DFT results

formula, symmetry, case, method, "mean relative phonon linewidth at 600 K (BTE, machine-learning potential) [%]", relative weight of the Wigner coherence term in κ_lat at 600 K (BTE with an ML interatomic potential) [%], "4-phonon scattering normalised by total scattering for heat-transporting modes at 600 K (phonon Boltzmann equation, MLFF) [%]", "phonon mean free path at 50% cumulative lattice thermal conductivity at 600 K (BTE, machine-learning potential) [nm]"
MgAlCrO4, Imma, temperature: 600, "Boltzmann equation in PET-OMat, on a structure that the potential relaxed and DFT didn't", 1.61, 5.53, 5.9, 43.2